Simulation summary

| formula | theory | total magnetic moment allowing for noncollinear order [μB per formula unit] |
|---|---|---|
| L21 Co₂MnSn | r2SCAN, by a search for non-collinear orders | 5.20 |